Simulation summary

the gas-phase ligand exchange MoF6 + Al(C2H5)3 → Mo(C2H5)F5 + Al(C2H5)2F by ωB97X-D3(BJ) -> reaction entropy ΔS_r (298 K, 1 bar) 25.8 J/(mol K), ZPE correction to ΔH_rxn 5.5 kJ mol⁻¹
Ce-substituted Pbca Hf₀.₅Zr₀.₅O₂ (antipolar orthorhombic), Ce/(all cations) = 6.25%, clamped to the polar phase's (111) plane at +2% biaxial strain, in its own lowest orientation, one quasi-random Hf15Zr15Ce2O64 cell by r2SCAN+rVV10 -> ECN(Ce) 6.8, d_mean(Ce), bond length 2.284 Å, ECN(Hf) 6.8, d_mean(Hf), bond length 2.152 Å, ECN(Zr) 6.8, d_mean(Zr), bond length 2.165 Å
wurtzite gallium nitride, Fe at the Ga position next to Si at the Ga position, charge +1, C1 symmetry, local vibrational mode: the highest of 7, mainly a stretch of N-Si by PBEsol at r2SCAN's lattice (remark: may lie within the host's longitudinal optical band) -> harmonic frequency ω 761 1/cm
amorphous In-Ga-Zn oxide (In:Ga:Zn = 2:2:1), O atom (bonded to 3 In and 1 Ga at 1.86 to 2.41 Å), defect-free, quenched sample 8 by r2SCAN with semicore states (remark: such values missed their lab check; a learned potential made the glass) -> ¹⁷O C_Q -2.95 MHz
Al,Ce-codoped polar orthorhombic (Pca2_1) ZrO₂ with Al on 6.25% and Ce on 3.12% of the cation sites and compensating vacancies on 1.56% of the O sites, stress-free, one quasi-random Zr29Al2CeO63 cell by r2SCAN+rVV10 (remark: not checked against measurements) -> computed E_gap (counting any defect levels) 1.99 eV
Ca₄In₂N (space group I4₁/amd), r2SCAN structure by HSE06 + Boltzmann transport with a constant mean free path (remark: the same calculation in r2SCAN missed its lab check; so anisotropic that a polycrystal's value can lie far from the mean) -> weak-field ordinary Hall coefficient at 295 K with the magnetic field along the a axis 15.0 ×10⁻¹⁰ m³/C, R_H (ordinary, B → 0, B ∥ c, T = 295 K, negative if electron-like) 7.53 ×10⁻¹⁰ m³/C, low-field ordinary Hall constant at 295 K, averaged over field directions (positive if hole-like) 12.5 ×10⁻¹⁰ m³/C
Ga(OH)₂(H₂O)–PH₂ + H₃O⁺(aq) (Ga–P acid hydrolysis, GaP cluster model), 3 further explicit waters, etchant at 1 mol/L, hydrolysis by ωB97M-V/SMD//B3LYP-D4 (remark: this method missed its lab check; the metal has fewer neighbors than in many solids, so may react far more easily than its film; the metal may hold too few waters; ωB97M-V's barriers on metals are below measured ones) -> gas-phase ΔE_el part of the activation Gibbs energy at 25 °C 111.2 kJ mol⁻¹, solvation part of ΔG_act (continuum model, T = 25 °C) -30.6 kJ mol⁻¹, vibrational zero-point term in the activation Gibbs energy at T = 25 °C -13.7 kJ mol⁻¹, finite-temperature enthalpy correction to the Gibbs free energy barrier (without ZPVE) at 25 °C -0.9 kJ mol⁻¹, −TΔ‡S (25 °C) 1.6 kJ mol⁻¹
Pb-doped polar orthorhombic HfO₂ (Pca2₁) with Pb on 6.25% of cation sites and charge-compensating vacancies on 3.12% of O sites, stress-free, one quasi-random Hf30Pb2O62 cell, uniform polarization reversal through the tetragonal structure by r2SCAN+rVV10 (remark: the tetragonal structure is distorted) -> mean distance moved by the anions relative to the cations 0.464 Å, effective charge of an anion over its travel -2.00 e
clean Mo(110), reaction MeSH → CH3S* + H* (by C-H scission; MeSH = methanethiol), 1.12 nm² cell by RPBE//r2SCAN+rVV10 (remark: r2SCAN+rVV10 missed its lab check on barriers) -> E_a from the adsorbed state 0.89 eV, apparent barrier (transition state vs. separated reactants) 0.02 eV
excess Cu atom in non-crystalline In₂O₃, Fermi level at mid-gap by r2SCAN+rVV10 on r2SCAN geometries (remark: not checked against measurements; a learned potential made the glass) -> equilibrium charge state 2 e
bare Cu(111), tetrakis(ethylmethylamido)hafnium adsorbed on a full inhibitor layer of acetic acid (bound by AcOH → C2H3O2* + ½ H2; 6.7 per nm²), 1.48 nm² cell, gas at 10 Pa by transition-state theory on r2SCAN+rVV10 (remark: not checked against measurements; with estimated vibrations) -> log10 of the equilibrium site occupancy (fraction of sites) by the intact molecule at 250 °C, neglecting reactions -11.7
the gas-phase reaction SI → S + I by PBE0-D3(BJ) (remark: spin-orbit coupling is treated only roughly) -> r(S-I), leaving ligand, reactant geometry 2.298 Å, Wiberg-Mayer bond order to the leaving group (total) 1.34, reciprocal of the compliance constant of the bond that breaks 263 N/m, Σq_Bader over the atoms of the leaving ligand, reactant state 0.20 e, electronic bond dissociation energy without fragment relaxation 247 kJ mol⁻¹
TaCl₅ on the bare TiN(100) surface, coverage 0.86 per nm², intact by r2SCAN+rVV10 -> adsorbate charge state from Bader charge analysis (net charge, electron gain negative) -1.00 e, change in work function on adsorption (ΔΦ) 1.97 eV
B-tantalum pentoxide, B at the Ta position, in the growth that favours it most, with chemical potentials relative to the elements of -5.1 eV for B and -8.07 eV for Ta by r2SCAN with HSE06 band edges (remark: not checked against measurements) -> defect formation energy ΔH_D,q (q = +4, E_F = E_V) 0.16 eV, defect formation energy ΔH_D,q (q = +3, E_F = E_V) 0.36 eV, defect formation energy ΔH_D,q (q = +2, E_F = E_V) 1.48 eV, defect formation energy ΔH_D,q (q = +1, E_F = E_V) 2.63 eV, defect formation energy ΔH_D,q (q = -1, E_F = E_V) 5.90 eV, defect formation energy ΔH_D,q (q = -2, E_F = E_V) 7.07 eV
(Ca, Sn)-codoped w-GaN with Ca on 16.7% and Sn on 16.7% of cation sites, stress-free, one quasi-random Ga32Ca8Sn8N48 cell, single domain by DFT-LDA (remark: not checked against measurements; the gap is narrow, which makes responses unsure) -> stiffness tensor element c11 258 GPa, stiffness tensor element c12 119 GPa, stiffness tensor element c13 103 GPa, stiffness tensor element c33 258 GPa, stiffness tensor element c44 66 GPa
amorphous InZnO_x (In/Zn = 1/5), O atom (bonded to 2 In and 2 Zn; 3.28 Å from the defect) at interstitial H (charge -1; as H on metal; nearest metals Zn at 1.6 Å, Zn at 1.7 Å, Zn at 2.7 Å, Zn at 2.8 Å and In at 2.8 Å) by r2SCAN meta-GGA (remark: not checked against measurements; a learned potential made the glass; usually not the lowest form at this charge; without the cell's charged background, about 0.2 eV higher per unit of positive charge; with the core hole its sign may differ) -> O 1s binding energy shift in the initial-state approximation, relative to the O mean in the pristine film 0.16 eV, ΔE_B(O 1s, initial state) with respect to the same site in the defect-free cell -0.03 eV
gaseous SF, name: sulfur monofluoride by r2SCAN-D4//ωB97X-D3(BJ) (remark: this method's mean absolute error is over its lab check's limit) -> EA_ad 2.13 eV
a-In–Ga–Zn–O with cation ratio In:Ga:Zn = 2:1:1, Ga atom (bonded to 4 O at 1.83 to 1.91 Å), defect-free, quenched sample 6 by r2SCAN with semicore states (remark: such values missed their lab check; a learned potential made the glass) -> ⁷¹Ga QCC (C_Q) -16.7 MHz
diamond cubic Si (space group Fd-3m), As on Si's site next to As on Si's site, in its lowest form at each charge by HSE06 hybrid DFT (remark: the pair may not be bound) -> lowest eigenvalue of the elastic dipole tensor in charge state +1, with the Fermi level at the VBM (positive for lattice expansion) 0.9 eV, intermediate principal value of the elastic dipole tensor (positive = expansive) for charge state +1, Fermi level at the VBM 0.9 eV, maximum eigenvalue of the elastic dipole tensor P_ij for q = +1 and E_F = E_VBM (positive = expansive) 9.6 eV
free-standing slab model of the (110) surface of polar orthorhombic Pmn2_1 HfO₂ containing 3 cation layers, indexed on a 3.4 × 5.1 × 3.8 Å cell, bare by HSE06 on r2SCAN+rVV10 geometries (remark: not checked against measurements) -> surface energy σ (mean of both faces) 1.29 J/m², energy with respect to the bulk monoclinic (P21/c) phase 762.6 meV per cation, parent bulk phase energy with the monoclinic (P21/c) bulk set to zero 135.6 meV per cation, magnitude of the vacuum-level offset between the two faces 0.00 eV
amorphous InGaO_x (In/Ga = 1/2), O atom (bonded to 2 In and 2 Ga at 1.98 to 2.22 Å), defect-free, quenched sample 2 by HSE06 on r2SCAN geometries (remark: such values missed their lab check; a learned potential made the glass) -> ¹⁷O C_Q -1.98 MHz
D022 Al3Ti(112) with one adsorbed F atom per cell, 110 Å² surface cell by PBEsol + Boltzmann transport (remark: the same calculation in r2SCAN missed its lab check on pure metals) -> drift-momentum loss fraction 1 − p on electron scattering (specular = 0) 0.844, resistivity size-effect coefficient per surface, Δρ × t, thick-film limit, average over current directions 21.29 μΩ cm nm, surface-scattering contribution to the resistivity–thickness product per surface, thick-film limit, current along [11-1] 24.53 μΩ cm nm, surface-scattering contribution to the resistivity–thickness product per surface, thick-film limit, current along [1-10] 18.06 μΩ cm nm, σ_d (diffuse scattering, per defect) 14.3 Å², ρt (defective) − ρt (clean), scaled to an areal defect density of 1 nm⁻² 3.62 μΩ cm nm
zinc-blende Si₀.₅Ge₀.₅, Ge-site vacancy next to the F interstitial, an ordered alloy, in its lowest form at each charge by r2SCAN meta-GGA (remark: not checked against measurements) -> trace of the relaxation volume tensor for q = -2, E_F at the VBM -2.7 Å3, trace of the relaxation volume tensor for q = -2, E_F at the CBM 2.9 Å3, min. slope of formation energy vs. (001) biaxial tensile strain across orientational variants of the defect, q = -2, E_F = VBM 11 meV/%, max. slope of formation energy vs. (001) biaxial tensile strain across orientational variants of the defect, q = -2, E_F = VBM 22 meV/%, rate of change of the formation energy with uniaxial-stress tensile strain along [110], q = -2, Fermi energy at the valence band edge, lowest value over orientations -31 meV/%, maximum strain derivative of the defect formation energy over orientations, uniaxial tension along [110], charge state -2, Fermi level at the VBM 53 meV/%
Al(N(CH3)2)(Me-amd) adsorbed on Al/Rh-terminated RhAl(110), Me-amd: N,N'-dimethylacetamidinate by rev-vdW-DF2 -> r(C–C) within the adsorbate 1.49 Å